Computed values

1. Sc5Se6 (C2/m, No. 12): r2SCAN meta-GGA plasma energy in r2SCAN 3.91 eV, resistivity at 300 K of a square wire 8 nm wide in r2SCAN 50.3 μΩ cm, phonon-limited resistivity at 77 K by Ziman's formula in r2SCAN 4.97 μΩ cm, Drude lifetime of the electrons at 300 K in r2SCAN 9.0 fs, rise of the phonon-limited resistivity with temperature at 300 K in r2SCAN 0.368 % per K, ratio of the highest to the lowest resistivity by direction in r2SCAN 1.44
2. Mg2Au (P4/mmm): r2SCAN meta-GGA plasma energy in r2SCAN 7.25 eV, resistivity at 300 K of a square wire 8 nm wide in r2SCAN 18.4 μΩ cm, phonon-limited resistivity at 77 K by Ziman's formula in r2SCAN 1.64 μΩ cm, Drude lifetime of the electrons at 300 K in r2SCAN 11.9 fs, rise of the phonon-limited resistivity with temperature at 300 K in r2SCAN 0.349 % per K, ratio of the highest to the lowest resistivity by direction 1.30
3. Zr2CO (C2/c): r2SCAN meta-GGA plasma energy in r2SCAN 4.98 eV, resistivity at 300 K of a square wire 8 nm wide in r2SCAN 26.8 μΩ cm, phonon-limited resistivity at 77 K by Ziman's formula in r2SCAN 2.06 μΩ cm, Drude lifetime of the electrons at 300 K in r2SCAN 8.1 fs, rise of the phonon-limited resistivity with temperature at 300 K in r2SCAN 0.429 % per K, ratio of the highest to the lowest resistivity by direction in r2SCAN 3.34
4. Ir4HfMg3 (P4/mmm, No. 123): r2SCAN meta-GGA plasma energy in r2SCAN 6.34 eV, resistivity at 300 K of a square wire 8 nm wide in r2SCAN 6.6 μΩ cm, phonon-limited resistivity at 77 K by Ziman's formula in r2SCAN 0.81 μΩ cm, Drude lifetime of the electrons at 300 K in r2SCAN 27.9 fs, rise of the phonon-limited resistivity with temperature at 300 K 0.354 % per K, ratio of the highest to the lowest resistivity by direction in r2SCAN 1.15
5. epsilon-Hf3N2: r2SCAN meta-GGA plasma energy in r2SCAN 3.61 eV, resistivity at 300 K of a square wire 8 nm wide in r2SCAN 37.6 μΩ cm, phonon-limited resistivity at 77 K by Ziman's formula in r2SCAN 3.71 μΩ cm, Drude lifetime of the electrons at 300 K in r2SCAN 12.8 fs, rise of the phonon-limited resistivity with temperature at 300 K in r2SCAN 0.410 % per K, ratio of the highest to the lowest resistivity by direction in r2SCAN 1.82
6. Ti2ScN3 (Immm, No. 71): r2SCAN meta-GGA plasma energy in r2SCAN 6.08 eV, resistivity at 300 K of a square wire 8 nm wide in r2SCAN 25.3 μΩ cm, phonon-limited resistivity at 77 K by Ziman's formula in r2SCAN 1.28 μΩ cm, Drude lifetime of the electrons at 300 K in r2SCAN 6.9 fs, rise of the phonon-limited resistivity with temperature at 300 K in r2SCAN 0.454 % per K, ratio of the highest to the lowest resistivity by direction in r2SCAN 1.30
7. TlCdSr (C2/m, No. 12): r2SCAN meta-GGA plasma energy in r2SCAN 3.39 eV, resistivity at 300 K of a square wire 8 nm wide in r2SCAN 59.8 μΩ cm, phonon-limited resistivity at 77 K by Ziman's formula in r2SCAN 9.59 μΩ cm, Drude lifetime of the electrons at 300 K 10.11 fs, rise of the phonon-limited resistivity with temperature at 300 K in r2SCAN 0.339 % per K, ratio of the highest to the lowest resistivity by direction in r2SCAN 1.50
8. InCu2Pa (Fm-3m, No. 225): r2SCAN meta-GGA plasma energy in r2SCAN 4.23 eV, resistivity at 300 K of a square wire 8 nm wide in r2SCAN 26.6 μΩ cm, phonon-limited resistivity at 77 K by Ziman's formula in r2SCAN 3.42 μΩ cm, Drude lifetime of the electrons at 300 K in r2SCAN 16.6 fs, rise of the phonon-limited resistivity with temperature at 300 K in r2SCAN 0.345 % per K, ratio of the highest to the lowest resistivity by direction in r2SCAN 1.00
9. TaZr3C4 (Pm-3m, No. 221): r2SCAN meta-GGA plasma energy in r2SCAN 5.06 eV, resistivity at 300 K of a square wire 8 nm wide in r2SCAN 29.0 μΩ cm, phonon-limited resistivity at 77 K by Ziman's formula in r2SCAN 2.17 μΩ cm, Drude lifetime of the electrons at 300 K in r2SCAN 9.4 fs, rise of the phonon-limited resistivity with temperature at 300 K in r2SCAN 0.452 % per K, ratio of the highest to the lowest resistivity by direction in r2SCAN 1.00
10. Tl3Th (Pm-3m, No. 221): the bands' velocities (r²SCAN, with PBEsol's spin-orbit correction) plasma energy in r2SCAN 5.73 eV
11. Th3LaN4 (Cmmm, No. 65): the bands' velocities (r²SCAN, with PBEsol's spin-orbit correction) plasma energy in r2SCAN 4.88 eV
12. In2Au2Cs (C2/m, No. 12): r2SCAN meta-GGA plasma energy in r2SCAN 4.12 eV, resistivity at 300 K of a square wire 8 nm wide in r2SCAN 51.7 μΩ cm, phonon-limited resistivity at 77 K by Ziman's formula in r2SCAN 9.12 μΩ cm, Drude lifetime of the electrons at 300 K in r2SCAN 7.4 fs, rise of the phonon-limited resistivity with temperature at 300 K in r2SCAN 0.338 % per K, ratio of the highest to the lowest resistivity by direction in r2SCAN 2.87
13. Cu2Se3 (Pmma): r2SCAN meta-GGA plasma energy in r2SCAN 3.42 eV, resistivity at 300 K of a square wire 8 nm wide in r2SCAN 61.8 μΩ cm, phonon-limited resistivity at 77 K by Ziman's formula in r2SCAN 14.01 μΩ cm, Drude lifetime of the electrons at 300 K 6.1 fs, rise of the phonon-limited resistivity with temperature at 300 K in r2SCAN 0.347 % per K, ratio of the highest to the lowest resistivity by direction in r2SCAN 1.64
14. Ni6TaZr (P-6m2, No. 187): the bands' velocities (r²SCAN, with PBEsol's spin-orbit correction) plasma energy in r2SCAN 3.04 eV
15. Ga3Cu7Li2 (I4/mmm, No. 139): r2SCAN meta-GGA plasma energy in r2SCAN 7.98 eV, resistivity at 300 K of a square wire 8 nm wide in r2SCAN 15.1 μΩ cm, phonon-limited resistivity at 77 K by Ziman's formula in r2SCAN 1.30 μΩ cm, Drude lifetime of the electrons at 300 K in r2SCAN 10.9 fs, rise of the phonon-limited resistivity with temperature at 300 K in r2SCAN 0.356 % per K, ratio of the highest to the lowest resistivity by direction in r2SCAN 1.35
16. NiAuBi2 (P-3m1): the bands' velocities (r²SCAN, with PBEsol's spin-orbit correction) plasma energy in r2SCAN 4.97 eV